{"compound": "F_O defect in a-In-Zn-O (In/Zn = 1/1)", "method": "HISS", "remark": "a learned potential made the glass; not checked against measurements", "standard deviation over sites of the reaction energy of filling the O vacancy (from ½F2, charge +2 when empty and +1 when filled, Fermi level at the conduction band minimum) [eV]": 0.46}
{"compound": "substitutional chlorine impurity (Cl_O) in amorphous InGaZnO4 prepared by melt quenching at 270 K/ps", "method": "HSE06", "remark": "a learned potential made the glass; not checked against measurements", "standard deviation over sites of the reaction energy of filling the O vacancy (from ½Cl2, charge 0 when empty and +1 when filled, Fermi level at the conduction band minimum) [eV]": 0.59, "standard deviation over sites of the reaction energy of filling the O vacancy (from ½Cl2, charge +2 when empty and +1 when filled, Fermi level at the conduction band minimum) [eV]": 1.12}